Computed values

AsGa (space group F-43m, no. 216), As knock-on, one simulation of a primary knock-on atom with 4 bonds to gallium, 0 K cell of 144 atoms, launched with 13.1 eV roughly 3° off [100] and 52° from head-on toward a bonded neighbor, launch line passing 1.9 Å from the gallium atom 4.3 Å ahead
functional: r²SCAN molecular dynamics
displacement of the primary knock-on atom from its lattice site at 62.1 fs: 2.61 Å
displacement of the primary knock-on atom from its lattice site at 92.14 fs: 3.24 Å
displacement of the primary knock-on atom from its lattice site at 137.14 fs: 3.67 Å
displacement of the primary knock-on atom from its lattice site at 204.64 fs: 4.12 Å
displacement of the primary knock-on atom from its lattice site at 302.14 fs: 4.48 Å
displacement of the primary knock-on atom from its lattice site at 452.14 fs: 5.23 Å

AlN (space group P63mc), recoiling N atom, wurtzite structure, bonded to 4 Al, 192-atom cell at 0 K, kicked along [-0.79 -0.21 1 -0.34], 40° from pointing at a bonded neighbour, on a line that passes 1.2 Å from the Al atom 1.5 Å ahead, one trajectory after a recoil of 29.7 eV
functional: r²SCAN molecular dynamics
displacement of the primary knock-on atom from its lattice site at 26.51 fs: 2.74 Å
displacement of the primary knock-on atom from its lattice site at 38.72 fs: 3.07 Å
displacement of the primary knock-on atom from its lattice site at 58.17 fs: 3.38 Å
displacement of the primary knock-on atom from its lattice site at 86.35 fs: 2.89 Å
displacement of the primary knock-on atom from its lattice site at 131.71 fs: 2.18 Å
displacement of the primary knock-on atom from its lattice site at 196.92 fs: 2.85 Å